Simulation summary

amorphous Si19Se81; r²SCAN+D3 (remark: a learned potential made the glass); E_form: -0.194 eV per atom
amorphous As22Se78; r²SCAN+D3 (remark: a learned potential made the glass); E_form: 0.0238 eV per atom
amorphous Sb24Ga12As11.5Se52.5; r²SCAN+D3 (remark: a learned potential made the glass); E_form: -0.256 eV per atom
amorphous Ge22Sb6Te72; r²SCAN+D3 (remark: a learned potential made the glass); E_form: 0.0540 eV per atom
amorphous Si oxynitride with 33% N; r2SCAN (remark: a learned potential made the glass); E_form: -2.193 eV per atom
amorphous Si0.76La0.15Al0.09O1.344N0.357; r2SCAN (remark: a learned potential made the glass); E_form: -2.605 eV per atom
amorphous Si0.9Mg0.1O1.222N0.452; r2SCAN (remark: a learned potential made the glass); E_form: -2.329 eV per atom
amorphous Ge18As9Te59.9Se13.1; r²SCAN+D3 (remark: a learned potential made the glass); E_form: 0.0366 eV per atom
amorphous Ge31As19Te50; r²SCAN+D3 (remark: a learned potential made the glass); E_form: 0.0639 eV per atom
amorphous As24Ge24Se41.6S10.4; r²SCAN+D3 (remark: a learned potential made the glass); E_form: -0.104 eV per atom
amorphous 27.5La2O3-55.1SiO2-17.4Y2O3 (mol%); r2SCAN (remark: a learned potential made the glass); E_form: -3.476 eV per atom
amorphous Si0.49Ta0.45Y0.06O2.003N0.128; r2SCAN (remark: a learned potential made the glass); E_form: -2.837 eV per atom
amorphous Ge18As13Se69; r²SCAN+D3 (remark: a learned potential made the glass); E_form: -0.110 eV per atom
amorphous As24Ga6Te70; r²SCAN+D3 (remark: a learned potential made the glass); E_form: 0.0487 eV per atom
amorphous 45.9Al2O3-37.6La2O3-16.5SiO2 (mol%); r2SCAN (remark: a learned potential made the glass); E_form: -3.373 eV per atom
amorphous As30Ge18Si10Te34.4Se7.6; r²SCAN+D3 (remark: a learned potential made the glass); E_form: 0.0370 eV per atom